DFT results

| formula | symmetry | case | functional | remark | result |
|---|---|---|---|---|---|
| diamond cubic Si | Fd-3m | In on Si's site next to interstitial Ni, net spin 1 μB at charge 0 and 0 μB at charge -1, in a metastable form at charge 0 | DD-r2SCAN | depends on the cell's size | transition level above valence band (0/-1) 0.22 eV; transition level below conduction band (0/-1) 0.93 eV |
| reaction Ru(cymene)(chd)* → Ru(chd)* + cymene* on Ru(10-15) precovered with 0.6 cymene per nm² | - | 1.69 nm² cell, chd: 1,3-cyclohexadiene, cymene: p-cymene | r2SCAN+rVV10//rev-vdW-DF2 | the same calculation in rev-vdW-DF2 missed its lab check on clean surfaces' barriers; the barrier may be far too high, as the path may not begin at the reactant's lowest pose; the search may have missed a lower arrangement of the layer; the clean surface was searched harder than the layer | energy of the transition state less that on the clean surface, both relative to the gas 0.70 eV |
| fluorinated (101) surface of anatase TiO2 carrying 5.2 terminal (singly bonded) and 5.2 bridging F per nm² | - | surface Ti atom (bonded to 2 F and 3 O, and to 2 O of the adsorbate; 1.0 Å below the adsorbate-free surface's top heavy atom) beside intact adsorbed acetylacetone (enol), coverage 0.86 × 10¹⁴ cm⁻² | r2SCAN on r2SCAN+rVV10 geometries | a bond of the surface opens; less sure, as electrons probably drifted into a level that the hole pulls down | Bader charge of Ti (with the core hole, counting its charge) 2.17 e |
| ZrCl4 adsorbed on bare tetragonal SrTiO3(001), SrO-ended | - | coverage 0.83 per nm², intact | rev-vdW-DF2//r2SCAN+rVV10 | not checked against measurements; the real surface's reconstruction is left out; a bond of the surface opens | adsorption energy (negative if bound) -4.18 eV |